Simulation summary

When a sheet of CdGeI6 is calculated with DFT-PBEsol, the conduction band minimum below the vacuum level is 5.7 eV. When a sheet of GeSe is calculated with r2SCAN+rVV10, the conduction band minimum below the vacuum level is 3.3 eV. We ran DFT-HSE06 on a sheet of GeS8Sn3 (+1% uniaxial strain along a shortest lattice vector) and found that its conduction band minimum below the vacuum level is 5.2 eV. When a sheet of MoS4W is calculated with DFT-r2SCAN, the conduction band minimum below the vacuum level is 4.2 eV. We ran DFT-PBEsol on a sheet of SbScTe3 and found that its conduction band minimum below the vacuum level is 4.9 eV. When a sheet of GeS4Sn (+1% uniaxial strain in its plane, at right angles to a shortest lattice vector) is calculated with DFT-PBE, the conduction band minimum below the vacuum level is 5.6 eV. When a sheet of Ga2SSe is calculated with PBE0@PBE (remark: doubtful), the conduction band minimum below the vacuum level is 3.1 eV. When a sheet of W2Se3S (+0.5% biaxial strain in its plane) is calculated with PW91 (remark: doubtful), the conduction band minimum below the vacuum level is 3.6 eV.